DFT results

At the r2SCAN+rVV10 level, cleavage on the (0001) plane of GaSe [P63/mmc, hexagonal] (β-GaS-type, cleavage through a 3.31 Å gap between atomic layers, both surfaces Se-terminated) (remark: on a k-mesh that may miss the band edges) shows a calculated energy gap E_g with the separation across the cleavage plane rigidly increased by 0.15 Å of 1.47 eV, a calculated energy gap E_g with the separation across the cleavage plane rigidly increased by 0.3 Å of 1.52 eV, a calculated energy gap E_g with the separation across the cleavage plane rigidly increased by 0.45 Å of 1.58 eV, a calculated energy gap E_g with the separation across the cleavage plane rigidly increased by 0.6 Å of 1.62 eV, a calculated energy gap E_g with the separation across the cleavage plane rigidly increased by 0.8 Å of 1.68 eV and a calculated energy gap E_g with the separation across the cleavage plane rigidly increased by 1.05 Å of 1.74 eV.
At the HSE06 on r2SCAN geometries level, SiC [F-43m, cubic] (uniaxial strain ε_zz, z ⊥ (100), ε_xx = ε_yy = ε_xy = 0) (remark: past the first instability in r2SCAN; on a coarse k-mesh that may miss the band edges) shows a band gap at the r2SCAN maximum stress of 0.14 eV.
According to HSE06 on r2SCAN geometries, GeTe [R3m, rhombohedral] (polar rhombohedral structure, in hydrostatic tension) (remark: on a coarse k-mesh that may miss the band edges) has a band gap at the r2SCAN maximum stress of 0.93 eV.
According to HSE06 on r2SCAN geometries, InN [P63mc] (wurtzite structure, in tension along [2-1-10], other stresses relaxed) (remark: on a coarse k-mesh that may miss the band edges) has a band gap at the r2SCAN maximum stress of 0.16 eV.
At the r²SCAN level, cleavage on the (0001) plane of Ga2O3 [R-3c, rhombohedral] (corundum-type, cut across the 0.60 Å interlayer gap, Ga/Ga terminations) (remark: on a k-mesh that may miss the band edges) shows a calculated energy gap E_g with the separation across the cleavage plane rigidly increased by 0.15 Å of 3.35 eV, a calculated energy gap E_g with the separation across the cleavage plane rigidly increased by 0.3 Å of 3.19 eV, a calculated energy gap E_g with the separation across the cleavage plane rigidly increased by 0.45 Å of 2.96 eV, a calculated energy gap E_g with the separation across the cleavage plane rigidly increased by 0.53 Å of 2.82 eV, a calculated energy gap E_g with the separation across the cleavage plane rigidly increased by 0.6 Å of 2.66 eV and a calculated energy gap E_g with the separation across the cleavage plane rigidly increased by 0.8 Å of 2.22 eV.
At the r²SCAN level, cleavage through a sheet of interstitial Li in the (10-10) plane of GaN [P63mc] (wurtzite structure, 1.51 Li per nm² or 1 per 4 primitive cells of the plane, neutral cell, cut between atomic planes 1.84 Å apart, with Ga and N outermost on both sides) (remark: on a k-mesh that may miss the band edges) shows a calculated energy gap E_g with the separation across the cleavage plane rigidly increased by 0.25 Å of 0.00 eV, a calculated energy gap E_g with the separation across the cleavage plane rigidly increased by 0.45 Å of 0.00 eV, a calculated energy gap E_g with the separation across the cleavage plane rigidly increased by 0.65 Å of 0.00 eV, a calculated energy gap E_g with the separation across the cleavage plane rigidly increased by 0.9 Å of 0.00 eV, a calculated energy gap E_g with the separation across the cleavage plane rigidly increased by 1.4 Å of 0.00 eV and a calculated energy gap E_g with the separation across the cleavage plane rigidly increased by 2.2 Å of 0.00 eV.
According to r²SCAN, ZnTe [F-43m, cubic] (pure shear stress on the (111) plane in the [1-10] direction) (remark: on a k-mesh that may miss the band edges) has a calculated band gap at 38.5% shear strain of 0.17 eV, a calculated band gap at 42% shear strain of 0.00 eV and a calculated band gap at 45.5% shear strain of 0.00 eV.
At the HSE06 on r2SCAN geometries level, InAs [F-43m, cubic] (stretched along [111] with all other stress components relaxed to a constant 2 GPa hydrostatic tension, stress and strain in excess of their hydrostatic values) (remark: on a coarse k-mesh that may miss the band edges) shows a band gap at the r2SCAN maximum stress of 0.00 eV.
According to r²SCAN, an ordered alloy with Bi on 1 of 8 N sites in AlN [P63mc, hexagonal] (hexagonal wurtzite, P3m1-symmetric Al8N7Bi cell with no net charge, shear deformation in the (10-10)[-12-10] system, otherwise stress-free) (remark: on a k-mesh that may miss the band edges) has a calculated E_LUMO − E_HOMO (shear strain = 0%, zero if carrier-doped by the guest) of 0.93 eV, a calculated E_LUMO − E_HOMO (shear strain = 1.4%, zero if carrier-doped by the guest) of 0.87 eV, a calculated E_LUMO − E_HOMO (shear strain = 3.5%, zero if carrier-doped by the guest) of 0.78 eV, a calculated E_LUMO − E_HOMO (shear strain = 7%, zero if carrier-doped by the guest) of 0.66 eV, a calculated E_LUMO − E_HOMO (shear strain = 10.5%, zero if carrier-doped by the guest) of 0.62 eV and a calculated E_LUMO − E_HOMO (shear strain = 12.2%, zero if carrier-doped by the guest) of 0.68 eV.
According to r²SCAN, ZnSe [F-43m] (in tension along [110], other stresses relaxed) (remark: on a k-mesh that may miss the band edges) has a calculated E_gap (tensile strain = 27.5%) of 1.20 eV, a calculated E_gap (tensile strain = 30%) of 1.06 eV, a calculated E_gap (tensile strain = 32.5%) of 0.96 eV and a calculated E_gap (tensile strain = 35%) of 0.84 eV.
According to HSE06 on r2SCAN geometries, an ordered alloy with Be on 1 of 8 In sites in InP [F-43m, cubic] (neutral In7BeP8 supercell, space group F-43m, (111)[11-2] shear, all other stress components relaxed) (remark: on a coarse k-mesh that may miss the band edges) has an E_g at the highest stress reached in r2SCAN (highest filled to lowest empty state, 0 if the impurity supplies carriers) of 0.00 eV.
According to r²SCAN, cleavage on the (110) plane of TiO2 [I41/amd, tetragonal] (anatase structure, cut between atomic planes 1.34 Å apart, with Ti and O outermost on both sides) (remark: on a k-mesh that may miss the band edges) has a calculated energy gap E_g with the separation across the cleavage plane rigidly increased by 0.15 Å of 2.48 eV, a calculated energy gap E_g with the separation across the cleavage plane rigidly increased by 0.3 Å of 2.33 eV, a calculated energy gap E_g with the separation across the cleavage plane rigidly increased by 0.45 Å of 2.21 eV, a calculated energy gap E_g with the separation across the cleavage plane rigidly increased by 0.53 Å of 2.15 eV, a calculated energy gap E_g with the separation across the cleavage plane rigidly increased by 0.6 Å of 2.11 eV and a calculated energy gap E_g with the separation across the cleavage plane rigidly increased by 0.8 Å of 2.02 eV.